Formula, Symmetry, System, Functional, Remark, Mean atomic volume [Å3/atom]
TaNBr, P-3m1, -, PBE+D3(BJ), -, 17.3
ZrCu, R-3m, -, SevenNet-l3i5 (machine-learned potential), doubtful: it relaxed to a cell whose proportions differ from the given one's by over 8%, 18.7
cubic BiKLaO6Zr, "F-43m, No. 216", -, PBEsol, doubtful, 15.0
trigonal MoNbS3Se, "P3m1, No. 156", ε_biax = -2.4% in the (10-10) plane, GFN1-xTB (tight binding), -, 16.6